First-principles data

Formula  System  Functional  Remark  m*h,opt [mₑ]  Bare plasma energy [eV]
F-43m phase of AlP with Mg-for-Al substitution at 6.25% of the Al positions (doping level 1.5×10²¹ cm⁻³)  neutral dopants in a periodic supercell, undoped r2SCAN lattice parameters, without SOC  LAK on r²SCAN geometries  the same calculation in HSE06 missed its lab check  0.770  1.65